At the HSE06 level, Sn$_{Si}$ (site 3 of 5) in 15R-SiC (space group R3m) (site fraction 1/20) shows an energy of substitution of 3.29 eV. At the r2SCAN+D3(BJ)-ATM level, As substituting for N (site 4 of 6) in SrMoN3 (space group P1) (1 in 18) shows an energy of substitution of 2.56 eV. At the r2SCAN-L level, Te$_{S}$ (7-fold site) in orthorhombic Na$_{2}$PtS$_{2}$ (space group Cmc2$_{1}$) (site fraction 1/12) (remark: doubtful: it includes the strain energy of another functional's geometry) shows an energy of substitution of 0.90 eV. According to HSE06, In$_{Ta}$ in L12 TaRh$_{3}$ (space group Pm$\bar{3}$m) (site fraction 1/8) (remark: doubtful) has an energy of substitution of 1.63 eV. According to LDA, Bi$_{Sc}$ (15-fold site) in hexagonal Sc$_{5}$Si$_{3}$ (space group P6$_{3}$/mcm) (site fraction 1/20) (remark: doubtful: it includes the strain energy of another functional's geometry) has an energy of substitution of 1.66 eV. At the MACE-MPA-0 (machine-learned potential) level, Cd substituting for Cu in Ni3Cu (space group C2/m) (1 in 9) shows an energy of substitution of 0.69 eV. At the optB88-vdW level, B$_{C}$ (site 1 of 3) in rhombohedral Nb$_{2}$V$_{2}$C$_{3}$ (space group R3m) (site fraction 1/12) (remark: doubtful: it includes the strain energy of another functional's geometry) shows an energy of substitution of 0.47 eV. According to HSE06, Cl substituting for O in PuO2 (space group Fm-3m) (1 in 16) (remark: doubtful: it includes the strain energy of another functional's geometry) has an energy of substitution of 2.05 eV.